Relaxed structures from a DFT study of BCl3 adsorbed on Ge(100)-(2×1), with one SH and one H on each dimer, and every SH on the same side of the row

They can include metastable forms and reference structures, such as a clean host or a free molecule. Learned potentials proposed many of the starting structures, and made any amorphous part.

A slab (BCl3Ge56H24S4), relaxed in r2SCAN+rVV10 with the first 32 atoms held:
88
Lattice="11.3135 0 0 0 11.3135 0 0 0 33" pbc="T T F"
H 3.677 0.849 5.008
H 9.332 0.846 5.002
H 4.809 1.98 5.006
H 10.468 1.982 5.001
H 0.847 3.673 5.001
H 6.505 3.678 5.008
H 1.982 4.81 5.002
H 7.637 4.81 5.006
H 3.675 6.502 5
H 9.333 6.506 5.008
H 4.812 7.638 5.001
H 10.465 7.64 5.005
H 0.85 9.334 5.009
H 6.503 9.33 5.001
H 1.98 10.467 5.006
H 7.641 10.466 5
Ge 2.828 0 5.938
Ge 8.485 0 5.938
Ge 0 2.828 5.938
Ge 5.657 2.828 5.938
Ge 2.828 5.657 5.938
Ge 8.485 5.657 5.938
Ge 0 8.485 5.938
Ge 5.657 8.485 5.938
Ge 1.414 1.414 7.353
Ge 7.071 1.414 7.353
Ge 4.243 4.243 7.353
Ge 9.899 4.243 7.353
Ge 1.414 7.071 7.353
Ge 7.071 7.071 7.353
Ge 4.243 9.899 7.353
Ge 9.899 9.899 7.353
Ge 11.286 0.019 8.758
Ge 2.81 2.849 8.754
Ge 8.506 2.801 8.756
Ge 0.02 5.641 8.764
Ge 5.636 5.682 8.758
Ge 2.845 8.469 8.759
Ge 8.465 8.504 8.762
Ge 5.684 11.289 8.762
Ge 4.248 1.417 10.08
Ge 7.072 4.239 10.078
Ge 9.901 7.08 10.103
Ge 1.406 9.902 10.091
Ge 1.42 4.243 10.243
Ge 4.255 7.091 10.246
Ge 9.88 1.393 10.253
Ge 7.074 9.887 10.262
Ge 5.67 2.822 11.448
Ge 2.84 11.309 11.436
Ge 8.484 5.646 11.451
Ge 11.309 8.498 11.484
Ge 11.308 2.811 11.671
Ge 2.843 5.676 11.682
Ge 5.649 8.504 11.739
Ge 8.461 11.3 11.743
Ge 1.482 1.335 12.953
Ge 6.956 1.468 13.032
Ge 4.322 4.186 12.969
Ge 9.831 4.28 12.97
Ge 7.129 6.97 13.021
Ge 1.373 7.155 12.996
Ge 4.158 10.011 13.032
Ge 9.982 9.847 13.077
Ge 3.298 2.365 14.209
Ge 8.004 3.293 14.249
Ge 10.871 6.09 14.224
Ge 9.095 7.839 14.188
Ge 5.048 0.597 14.296
Ge 6.236 5.048 14.263
Ge 2.313 9.01 14.28
Ge 0.572 10.812 14.294
H 8.364 2.972 15.706
H 11.179 5.761 15.691
H 2.664 8.635 15.726
Cl 5.845 8.796 15.71
H 5.314 0.331 15.773
S 2.587 3.045 16.219
Cl 8 10.909 16.199
S 0.254 0.282 16.361
H 3.728 3.719 16.483
S 5.987 5.279 16.498
H 5.236 6.397 16.469
S 8.759 8.015 16.504
H 8.014 6.876 16.61
H 10.468 10.856 16.603
B 7.277 9.309 16.765
Cl 6.868 9.27 18.523

A slab (BCl3Ge56H24S4), relaxed in r2SCAN+rVV10 with the first 32 atoms held:
88
Lattice="11.3135 0 0 0 11.3135 0 0 0 33" pbc="T T F"
H 3.677 0.849 5.008
H 9.332 0.846 5.002
H 4.809 1.98 5.006
H 10.468 1.982 5.001
H 0.847 3.673 5.001
H 6.505 3.678 5.008
H 1.982 4.81 5.002
H 7.637 4.81 5.006
H 3.675 6.502 5
H 9.333 6.506 5.008
H 4.812 7.638 5.001
H 10.465 7.64 5.005
H 0.85 9.334 5.009
H 6.503 9.33 5.001
H 1.98 10.467 5.006
H 7.641 10.466 5
Ge 2.828 0 5.938
Ge 8.485 0 5.938
Ge 0 2.828 5.938
Ge 5.657 2.828 5.938
Ge 2.828 5.657 5.938
Ge 8.485 5.657 5.938
Ge 0 8.485 5.938
Ge 5.657 8.485 5.938
Ge 1.414 1.414 7.353
Ge 7.071 1.414 7.353
Ge 4.243 4.243 7.353
Ge 9.899 4.243 7.353
Ge 1.414 7.071 7.353
Ge 7.071 7.071 7.353
Ge 4.243 9.899 7.353
Ge 9.899 9.899 7.353
Ge 11.294 0.02 8.763
Ge 2.802 2.848 8.755
Ge 8.51 2.806 8.764
Ge 0.02 5.631 8.757
Ge 5.638 5.678 8.756
Ge 2.848 8.469 8.762
Ge 8.465 8.51 8.756
Ge 5.677 11.295 8.758
Ge 4.237 1.417 10.084
Ge 7.074 4.247 10.087
Ge 9.898 7.071 10.079
Ge 1.415 9.906 10.102
Ge 4.247 7.073 10.244
Ge 7.086 9.914 10.247
Ge 9.903 1.406 10.263
Ge 1.398 4.221 10.25
Ge 5.66 2.824 11.439
Ge 2.829 0.013 11.473
Ge 8.494 5.66 11.453
Ge 11.309 8.479 11.453
Ge 8.482 0.014 11.735
Ge 11.299 2.817 11.742
Ge 2.821 5.642 11.672
Ge 5.672 8.501 11.686
Ge 6.982 1.511 13.021
Ge 4.298 4.163 12.964
Ge 9.802 4.313 13.023
Ge 7.155 7.024 12.989
Ge 1.338 7.109 12.972
Ge 9.958 9.8 13.028
Ge 4.205 9.991 12.99
Ge 1.508 1.356 13.065
Ge 6.166 5.15 14.194
Ge 2.383 8.926 14.211
Ge 0.614 10.678 14.19
Ge 5.144 0.526 14.29
Ge 3.39 2.319 14.302
Ge 7.909 3.397 14.261
Ge 10.82 6.143 14.268
Ge 9.051 7.908 14.29
H 5.505 0.146 15.73
Cl 8.735 0.335 15.714
H 11.191 5.804 15.718
H 2.703 8.591 15.678
H 8.144 3.158 15.751
Cl 10.909 2.487 15.957
H 4.923 6.507 16.235
S 2.866 2.97 16.37
S 5.835 5.529 16.39
S 8.645 8.453 16.437
H 4.071 3.561 16.545
S 0.345 10.94 16.5
B 10.186 0.954 16.68
H 10.9 9.821 16.666
H 8.608 7.162 16.821
Cl 9.821 1.089 18.443

A slab (BCl3Ge56H24S4), relaxed in r2SCAN+rVV10 with the first 32 atoms held:
88
Lattice="11.3135 0 0 0 11.3135 0 0 0 33" pbc="T T F"
H 3.677 0.849 5.008
H 9.332 0.846 5.002
H 4.809 1.98 5.006
H 10.468 1.982 5.001
H 0.847 3.673 5.001
H 6.505 3.678 5.008
H 1.982 4.81 5.002
H 7.637 4.81 5.006
H 3.675 6.502 5
H 9.333 6.506 5.008
H 4.812 7.638 5.001
H 10.465 7.64 5.005
H 0.85 9.334 5.009
H 6.503 9.33 5.001
H 1.98 10.467 5.006
H 7.641 10.466 5
Ge 2.828 0 5.938
Ge 8.485 0 5.938
Ge 0 2.828 5.938
Ge 5.657 2.828 5.938
Ge 2.828 5.657 5.938
Ge 8.485 5.657 5.938
Ge 0 8.485 5.938
Ge 5.657 8.485 5.938
Ge 1.414 1.414 7.353
Ge 7.071 1.414 7.353
Ge 4.243 4.243 7.353
Ge 9.899 4.243 7.353
Ge 1.414 7.071 7.353
Ge 7.071 7.071 7.353
Ge 4.243 9.899 7.353
Ge 9.899 9.899 7.353
Ge 11.292 0.021 8.762
Ge 8.508 2.805 8.756
Ge 2.807 2.851 8.761
Ge 0.023 5.634 8.757
Ge 5.633 5.679 8.761
Ge 2.848 8.466 8.757
Ge 8.463 8.508 8.761
Ge 5.677 11.293 8.757
Ge 4.243 1.414 10.088
Ge 7.071 4.238 10.081
Ge 9.905 7.072 10.084
Ge 1.417 9.901 10.091
Ge 9.897 1.415 10.255
Ge 1.412 4.244 10.255
Ge 4.237 7.075 10.252
Ge 7.068 9.903 10.252
Ge 8.494 5.646 11.438
Ge 5.668 2.82 11.453
Ge 0.012 8.476 11.454
Ge 2.837 11.31 11.458
Ge 8.477 0.006 11.714
Ge 11.309 2.832 11.713
Ge 2.82 5.668 11.714
Ge 5.645 8.497 11.708
Ge 1.493 1.339 12.997
Ge 6.986 1.487 13.027
Ge 4.314 4.164 12.983
Ge 9.823 4.329 13.01
Ge 7.149 6.995 12.967
Ge 1.331 7.15 13.032
Ge 9.978 9.821 12.983
Ge 4.165 9.986 13.027
Ge 6.209 5.112 14.226
Ge 9.005 7.958 14.238
Ge 5.125 0.532 14.298
Ge 3.349 2.315 14.266
Ge 7.977 3.343 14.274
Ge 10.787 6.173 14.292
Ge 2.301 9.018 14.286
Ge 0.517 10.795 14.262
H 5.491 0.168 15.743
H 8.32 3.013 15.734
H 11.155 5.765 15.719
H 2.69 8.657 15.73
H 4.852 6.537 16.128
S 8.306 8.764 16.218
S 11.248 0.269 16.273
S 2.654 2.966 16.291
S 5.777 5.596 16.398
H 3.712 3.784 16.484
H 7.59 7.663 16.537
H 10.669 10.44 16.689
Cl 0.442 7.929 17.768
Cl 9.576 5.912 18.333
B 10.264 7.496 18.573
Cl 9.546 8.599 19.709
